{"formula": "hydroxylated m-ZrO₂(001) slab with 7.5 bridge-bonded OH per nm² of surface", "case": "Ta atom (in C12H29N3Ta; bonded to 3 N, and to 3 O of the surface) of the adsorbed product of the step O-H* + Ta(NtBu)(NEt2)3 → O-Ta(NtBu)(NEt2)2* + HNEt2, 0.93 nm⁻² coverage", "xc": "PBEsol ΔSCF on r²SCAN+rVV10 geometries", "remark": "its lab check passed, but had no case like this; its calibration, in a metal, may not carry over; the product may have lower forms; less sure for a transition metal in a compound", "E_B(Ta 4f7/2) (adsorbate-free surface E_vac = 0, calibrated to one experimental line) [eV]": 28.73}
{"formula": "interstitial O near the interface of Si4O5N2 on Si(001)", "case": "1.4 Å into the Si from interface 1, bonded to 2 Si at charge 0", "xc": "HISS", "remark": "one site in one model; shallow levels aren't counted; the defect moves or rebonds away from this site", "stable charge state throughout the Si band gap [e]": 0.00}
{"formula": "ScAl", "sg": "Pm-3m", "case": "He trapped at a vacancy of Sc", "xc": "RPBE on rescaled r²SCAN geometries", "remark": "not checked against measurements", "log₁₀(N_vac/N_host) for a trapped He fraction of 0.5 at T = 100 °C": -24.1, "log₁₀(N_vac/N_host) for a trapped He fraction of 0.5 at T = 400 °C": -13.4, "log₁₀(N_vac/N_host) for a trapped He fraction of 0.5 at T = 800 °C": -8.5}
{"formula": "low-density a-InGaZnO₄ (ρ = 5.24 g/cm³)", "case": "In atom (neighbours O at 2.05, 2.06, 2.17 and 2.24 Å; nearest metal Zn at 3.00 Å; 4.99 Å from the defect) at an O vacancy with one H 3.9 Å away (charge 0; as H on metal; the missing O was bonded to 1 In, 2 Ga and 1 Zn; the metals nearest to the vacant site are In at 2.0 Å, Zn at 2.3 Å, Zn at 2.4 Å, In at 2.6 Å and Zn at 3.5 Å)", "xc": "LAK on r²SCAN geometries", "remark": "not checked against measurements; a learned potential made the glass; it may ionize in a larger cell; the isotropic part lacks core polarization; this form is never the stable one in HSE06", "A_iso(¹¹⁵In) [MHz]": 227, "principal value of A(¹¹⁵In) with the smallest magnitude [MHz]": 225, "intermediate-magnitude principal value of the ¹¹⁵In hyperfine tensor [MHz]": 225, "strongest principal hyperfine coupling to the indium-115 nucleus [MHz]": 230}
{"formula": "amorphous indium zinc oxide with an atomic In:Zn ratio of 1:5", "case": "Zn atom (bonded to 4 O; 3.64 Å from the defect) at an O vacancy (charge 0; the missing O was bonded to 4 Zn; nearest metals Zn at 1.6 Å, Zn at 1.7 Å, Zn at 1.8 Å, Zn at 2.5 Å and In at 3.0 Å)", "xc": "HSE06 on r²SCAN geometries", "remark": "such values missed their lab check; a learned potential made the glass; it may ionize in a larger cell; the sign means little, as η is near 1", "⁶⁷Zn C_Q [MHz]": -38.0}
{"formula": "silicon-doped GaP (F-43m) with a dopant concentration of 7.7×10²⁰ atoms/cm³ (3.12% of the gallium replaced)", "case": "regularly spaced neutral dopants, constrained to the pristine r2SCAN cell, no SO coupling", "xc": "TASK on r²SCAN geometries", "remark": "not checked against measurements", "free-electron count per dopant": 1}
{"formula": "amorphous oxide with a metal composition of In:Ga:Zn = 3:2:1", "case": "O atom (bonded to 2 In and 1 Ga; 2.75 Å from the defect) at an O vacancy holding two H (charge 0; as two H on metals; the missing O was bonded to 3 In and 1 Ga; nearest metals In at 2.1 Å, Ga at 2.2 Å, In at 2.4 Å, In at 2.4 Å and Ga at 3.7 Å)", "xc": "LAK on r²SCAN geometries", "remark": "such values missed their lab check; a learned potential made the glass", "nuclear quadrupole coupling constant C_Q of ¹⁷O [MHz]": 4.73}
{"formula": "Ge dangling bond back-bonded to two Ge and one O near the GeO₂/Ge(001) interface", "case": "0.9 Å into the Ge from interface 1, total charge 0, reaction: Ge-F + H2O → Ge-OH + HF", "xc": "hybrid DFT (HSE06)", "remark": "one path at one site in one model; more than one step, with one saddle converged; not checked against measurements", "forward barrier height [eV]": 0.83, "E_TS − E_FS [eV]": 0.74}
{"formula": "amorphous indium gallium oxide with an atomic In:Ga ratio of 1:2", "case": "O atom (bonded to 1 In and 2 Ga; 2.40 Å from the defect) at an O vacancy (charge +2; the missing O was bonded to 1 In and 2 Ga; nearest metals Ga at 2.0 Å, Ga at 2.1 Å, In at 2.2 Å, Ga at 3.3 Å and Ga at 3.5 Å)", "xc": "HSE06 on r²SCAN geometries", "remark": "such values missed their lab check; a learned potential made the glass", "nuclear quadrupole coupling constant C_Q of ¹⁷O [MHz]": 6.41}
{"formula": "V_Si near the interface of SiO₂ on the polar faces of 4H-SiC, model 3", "case": "4H-SiC (0001) (Si face) against SiO₂, interface 1, 0.6 Å deep on the 4H-SiC side, C_3O_1 site", "xc": "hybrid DFT (HSE06)", "remark": "one site in one model; the defect moves or rebonds away from this site; this method missed its lab check", "isotropic part of the C-13 hyperfine tensor on the atom with the most spin, charge state 0 [MHz]": 220.1}
{"formula": "hydroxylated monoclinic HfO2(-111), with 2.3 terminal OH and 2.3 bridging OH per nm²", "case": "Ti atom (in C6H14O2Ti; bonded to 2 O, and to 3 O of the surface) of the adsorbed product of the step O-H* + O-Ti(OiPr)3* → (O)2Ti(OiPr)2* + iPrOH (earlier: Ti(OiPr)4 binds at O-H and loses OiPr as iPrOH), coverage 0.76 per nm²", "xc": "r²SCAN ΔSCF on r²SCAN+rVV10 geometries", "remark": "its lab check passed, but had no case like this; its calibration, in a metal, may not carry over; the product may have lower forms; less sure for a transition metal in a compound", "E_B(Ti 2p3/2) (adsorbate-free surface E_vac = 0, calibrated to one experimental line) [eV]": 462.18}
{"formula": "vertically stacked bilayer of HfSSe over ZrS₂ (HfSSe ordered S-Hf-Se from below) in AbC AbC stacking", "case": "stacking order: bottom → top, anions: uppercase, in-plane lattices: strained to match", "xc": "DFT (LDA)", "remark": "not checked against measurements", "E_VBM − E_vac (top side) [eV]": -5.819, "conduction band edge E_c relative to the vacuum level on the upper side [eV]": -5.558}
{"formula": "perovskite-type RbNbO3", "sg": "Amm2", "xc": "DFT (LDA)", "remark": "this method missed its lab check; the perovskite cell is probably only metastable; the structure is a saddle, not a minimum", "calculated bandgap [eV]": 1.9}
{"formula": "a bilayer of ZrSSe (Se-Zr-S from the bottom) on ZrSSe (S-Zr-Se from the bottom) in AbC AbC stacking", "case": "sites lettered from the bottom, anions in capitals", "xc": "DFT (LDA)", "remark": "not checked against measurements", "E_VBM − E_vac (top side) [eV]": -5.860, "conduction band edge E_c relative to the vacuum level on the upper side [eV]": -5.456}
{"formula": "V_O–Cl pair near the amorphous SiO₂/β-Ga₂O₃(-201) heterointerface", "case": "1.0 Å into β-Ga₂O₃ from interface 1", "xc": "HISS", "remark": "one site in one model; the same calculation in HSE06 missed its lab check", "E(+1/0) − E_V(β-Ga₂O₃) [eV]": 4.84, "E(0/-1) − E_V(β-Ga₂O₃) [eV]": 5.28}
{"formula": "Si–Si bond rupture in aqueous medium with OH⁻ as the etching species (silicon represented by the cluster Si(OH)₃–Si(SiH₃)₃)", "case": "microsolvated by 3 extra waters, 1 mol/L etchant, associative route", "xc": "LC-ωPBE-D3(BJ)/SMD//B3LYP-D4", "remark": "this method missed its lab check; the change with temperature is unreliable", "log10 k (Eyring, per bond, k in s⁻¹, 80 °C, 1 M etchant)": 4.5}
{"formula": "aqueous-phase hydrolysis of the Si-C linkage by H₃O⁺ in the Si(OH)₃-CH₃ cluster representing a low-κ organosilicate dielectric", "case": "1 further explicit water, etchant at 1 mol/L, dissociative path", "xc": "PBE0-D3(BJ)/SMD//B3LYP-D4", "remark": "this method missed its lab check; with so few waters the barrier may be far off", "Gibbs free energy of activation ΔG‡ at 25 °C for the greatest climb from the reactants or any previously reached minimum [kJ mol⁻¹]": 154.0, "log10 k (Eyring, per bond, k in s⁻¹, 25 °C, 1 M etchant)": -14.2}
{"formula": "(10-10) surface of AlN with one NH₂ group bonded to each outermost aluminum and one hydrogen atom to each outermost nitrogen", "case": "band of the Al-N stretch of NH2 bonded to Al (mixed with the motion of the slab's own bonds; the lower in wavenumber of 2 such; 5 modes per cell) at the reacting site before the step N-H* + MoO2Cl2 → N-MoO2Cl* + HCl, supercell cross-section 0.9 nm²", "xc": "rev-vdW-DF2", "remark": "not checked against measurements", "IR band intensity per simulation cell (electric field along the surface normal) [km/mol]": 0.2}
{"formula": "zircon-type hafnium orthosilicate", "case": "silicon-site sodium", "xc": "DFT (r2SCAN)", "remark": "this charge state isn't settled", "nearest-neighbor Na-O distance (charge state +1) [angstrom]": 2.00, "off-center distance of the Na dopant, charge state +1 [angstrom]": 1.61}
{"formula": "amorphous indium zinc oxide with an atomic In:Zn ratio of 5:1", "case": "O atom (of a hydroxyl; neighbours In at 2.26 Å (which has 5 O), In at 2.26 Å (6 O), In at 2.30 Å (5 O); H at 1.020 Å; 1.02 Å from the defect) at interstitial H (charge +1; as a hydroxyl; nearest metals In at 2.6 Å, In at 2.6 Å, In at 2.6 Å, In at 2.8 Å and Zn at 2.8 Å)", "xc": "LAK on r²SCAN geometries", "remark": "such values missed their lab check; a learned potential made the glass; includes a lasting rearrangement of the glass; the sign means little, as η is near 1", "nuclear quadrupole coupling constant C_Q of ¹⁷O [MHz]": -3.84, "asymmetry parameter of the nuclear quadrupole interaction": 0.79}
{"formula": "reaction Si3H8* + F* → SiH3SiH2SiH2* + HF* on Ru/Si-terminated CsCl-type RuSi(110) precovered with 12.3 F per nm²", "case": "cell cross-section 0.97 nm^2", "xc": "harmonic transition-state theory on rev-vdW-DF2", "remark": "this method missed its lab check on clean surfaces' barriers; the surface itself rearranges; the layer rearranges into a lower form than its reference; an adsorbed state may be short-lived; it may split as it lands; the layer has a lower arrangement that the search missed; the barrier may be too high, as the path starts above the reactants' lowest state; may include a further rebuilding of the surface", "log10 k_fwd (s⁻¹ per site, unit coverages) at 200 °C": -5.7, "log10 k_fwd (s⁻¹ per site, unit coverages) at 300 °C": -2.7, "log10 k_fwd (s⁻¹ per site, unit coverages) at 400 °C": -0.6}
{"formula": "bare Rh(111)", "case": "surface Rh atom (bonded to 9 Rh, and to C of the adsorbate; 0.1 Å above the adsorbate-free surface's top heavy atom; one of 3 alike) beside the adsorbed product of the step NMe2* → NMe* + CH3* (earlier: NMe2 is adsorbed alone), coverage 1.01 per nm²", "xc": "r²SCAN+rVV10", "remark": "the product may have lower forms", "Rh-Rh bond length (min) [angstrom]": 2.66, "max. Rh-Rh bond distance [angstrom]": 2.71, "d(Rh–C_ads) [angstrom]": 2.28}
{"formula": "amorphous oxide with a metal composition of In:Ga:Zn = 1:3:6", "case": "O atom (bonded to 1 Ga and 3 Zn; 3.64 Å from the defect) at an O vacancy (charge 0; the missing O was bonded to 1 Ga and 3 Zn; nearest metals Ga at 1.6 Å, Zn at 1.6 Å, Zn at 2.1 Å, Zn at 2.4 Å and Ga at 3.4 Å)", "xc": "HSE06 on r²SCAN geometries", "remark": "such values missed their lab check; a learned potential made the glass", "nuclear quadrupole coupling constant C_Q of ¹⁷O [MHz]": 2.49}
{"formula": "clean copper (100) surface", "case": "ordered monolayer of the alkyne C12H5F17 (R-C≡CH → RCC* + ½ H2, R = 1H,1H,2H,2H-perfluorodecyl), 3.16 molecules/nm², 1 per cell", "xc": "BEEF-vdW on rev-vdW-DF2 geometries", "remark": "this kind of calculation missed its lab check; such changes were mostly too negative", "work function change upon coating [eV]": 0.22}